Simulation summary

Ti2Nb3Al3 (Pmmm, No. 47) by DFT-r2SCAN -> average Bader charge of Ti 0.98 e, average Bader charge of Nb -0.23 e, average Bader charge of Al -0.42 e
K2NaHoCl6 (P21/c, No. 14) by r²SCAN+rVV10 -> average Bader charge of K 0.87 e, average Bader charge of Na 0.88 e, average Bader charge of Ho 2.12 e, average Bader charge of Cl -0.79 e
HfCuAgZn (F-43m, No. 216) by DFT-r2SCAN -> average Bader charge of Hf 1.59 e, average Bader charge of Cu -0.67 e, average Bader charge of Ag -0.90 e, average Bader charge of Zn -0.02 e
Sr4Fe4O11 (Pnnm, No. 58) by r²SCAN+U -> average Bader charge of Sr 1.62 e, average Bader charge of Fe 1.87 e, average Bader charge of O -1.27 e
NaTl2AsCl6 (R-3, No. 148) by r²SCAN+rVV10 -> average Bader charge of Na 0.88 e, average Bader charge of Tl 0.79 e, average Bader charge of As 1.39 e, average Bader charge of Cl -0.64 e
Na3Sc3ZrS8 (R-3m, No. 166) by DFT-r2SCAN -> average Bader charge of Na 0.87 e, average Bader charge of Sc 1.89 e, average Bader charge of Zr 2.23 e, average Bader charge of S -1.31 e
KCuCm2Se4 (Cmcm, No. 63) by r²SCAN+rVV10 -> average Bader charge of K 0.82 e, average Bader charge of Cu 0.33 e, average QTAIM charge on Cm 1.75 e, average Bader charge of Se -1.16 e
PdZn2Al6 (Immm, No. 71) by DFT-r2SCAN -> average Bader charge of Pd -3.76 e, average Bader charge of Zn -2.50 e, average Bader charge of Al 1.46 e
BiSc5Te4 (Immm, No. 71) by r²SCAN+rVV10 -> average Bader charge of Bi -1.62 e, average Bader charge of Sc 1.52 e, average Bader charge of Te -1.49 e
Ta2VRu (P4/mmm) by DFT-r2SCAN -> average Bader charge of Ta 0.47 e, average Bader charge of V 0.35 e, average Bader charge of Ru -1.30 e
MgIrP (P21/c) by DFT-r2SCAN -> average Bader charge of Mg 1.64 e, average Bader charge of Ir -1.25 e, average Bader charge of P -0.39 e
orthorhombic MgC2O4·2H2O by r²SCAN+rVV10 -> average Bader charge of Mg 1.78 e, average Bader charge of H 0.64 e, average Bader charge of C 1.75 e, average Bader charge of O -1.31 e
PrRuSn (Pnma, No. 62) by DFT-r2SCAN -> average Bader charge of Pr 1.37 e, average Bader charge of Ru -1.08 e, average Bader charge of Sn -0.29 e
C12H5CrF10O2P (P-1, No. 2) by r²SCAN+rVV10 -> average Bader charge of Cr 1.08 e, average Bader charge of H 0.11 e, average Bader charge of C 0.50 e, average Bader charge of P 1.41 e, average Bader charge of O -1.22 e, average Bader charge of F -0.66 e
Ti2VMo3 (Cmmm) by DFT-r2SCAN -> average Bader charge of Ti 1.08 e, average Bader charge of V 0.60 e, average Bader charge of Mo -0.92 e
Ca2Pd7Al12 (P-6) by DFT-r2SCAN -> average Bader charge of Ca 1.40 e, average Bader charge of Pd -2.87 e, average Bader charge of Al 1.44 e
KCu4(PO4)3 (P-1, No. 2) by r²SCAN+U -> average Bader charge of K 0.89 e, average Bader charge of Cu 1.32 e, average Bader charge of P 3.88 e, average Bader charge of O -1.48 e
LiInAs2O7 (C2, No. 5) by DFT-r2SCAN -> average Bader charge of Li 0.93 e, average Bader charge of In 2.10 e, average Bader charge of As 2.88 e, average Bader charge of O -1.26 e
ZnSbAsO6 (P-31c, No. 163) by DFT-r2SCAN -> average Bader charge of Zn 1.46 e, average Bader charge of Sb 3.07 e, average Bader charge of As 2.86 e, average Bader charge of O -1.23 e
Ti3V3Sn2 (R32, No. 155) by DFT-r2SCAN -> average Bader charge of Ti 0.85 e, average Bader charge of V 0.16 e, average Bader charge of Sn -1.51 e
La4Bi2AsSe (P2/m, No. 10) by r²SCAN+rVV10 -> average Bader charge of La 1.58 e, average Bader charge of Bi -1.56 e, average Bader charge of As -1.77 e, average Bader charge of Se -1.44 e
MgPdCu2 (P4/mmm, No. 123) by DFT-r2SCAN -> average Bader charge of Mg 1.59 e, average Bader charge of Pd -0.97 e, average Bader charge of Cu -0.31 e
Y2Rh9B6 (P6/mmm, No. 191) by DFT-r2SCAN -> average Bader charge of Y 1.86 e, average Bader charge of Rh -0.41 e, average Bader charge of B -0.01 e
SrMn2Pt3 (P6/mmm, No. 191) by DFT-r2SCAN -> average Bader charge of Sr 1.43 e, average Bader charge of Mn 0.81 e, average Bader charge of Pt -1.02 e